| Compound | Symmetry | Case | Method | Remark | Result |
|---|---|---|---|---|---|
| Na₄Li₂PSb | Amm2, No. 38 | - | PET-OMat-S (machine-learned potential) | - | shear modulus (VRH average) 9.75 GPa; isotropic Young's modulus in the Voigt–Reuss–Hill (VRH) scheme 25.40 GPa; polycrystalline Poisson's ratio ν (Hill average) 0.303; polycrystalline longitudinal elastic wave velocity vl 3.952 km/s; vt (polycrystal) 2.102 km/s; θD^el 241.3 K |
| PtAl₆ | C2/m, No. 12 | - | DFT (PBEsol) | - | intrinsic resistivity at 300 K 11.7 μΩ·cm |
| Sr2Pt2GaGe | P4mm | - | SevenNet-l3i5 (machine-learned potential) | doubtful: it relaxed to a cell whose proportions differ from the given one's by over 8% | elastic stiffness coefficient c44 12.78 GPa; polycrystalline Poisson's ratio ν (Hill average) 0.342; polycrystalline longitudinal elastic wave velocity vl 2.626 km/s; vt (polycrystal) 1.287 km/s; θD^el 145.6 K |
| Cs₂Ga₂As₂O | C2/m, No. 12 | - | hybrid DFT (HSE06) | - | computed smallest direct gap 1.761 eV |
| Cs2CaMgSb2 | P-4m2 | on the lattice of Cs2CaMgBi2 | r²SCAN+D3(BJ) | - | computed smallest direct gap 1.537 eV |
| SrVP2O8 | C2/m | - | DFT (r2SCAN) | - | lattice parameter a 7.964 angstrom; lattice parameter b 5.199 angstrom; unit-cell parameter c 7.363 angstrom; crystallographic density Dx 3.590 g/cc; avg. NN distance rNN 1.644 angstrom; conventional unit cell angle β 94.58 deg |
| Cs2O8IBr | I-4m2 | +1% biaxial strain in the (001) plane | DFT (r2SCAN) | - | volume 21.5 Å3/atom |
| HfZrSnSe₆ | P312, No. 149 | -1.5% biaxial strain in the (0001) plane | vdW-DF-C09 | - | volume 24.2 Å3/atom |